Computed values

When monoclinic CsRbPb2F6 (Pm) is calculated with DFT-PBEsol, the minimum optical phonon frequency ω_min at the Γ point (imaginary modes negative) is -29.48 cm^-1, the relative permittivity εr (electronic contribution, averaged over directions) is 2.557 and the polarization-averaged long-wavelength refractive index is 1.599.

When rhombohedral NaLa2TaO6 (R3) is calculated with MACE-MPA-0+D3(BJ) (machine-learned potential), the heat of formation is -3.3 eV atom⁻¹.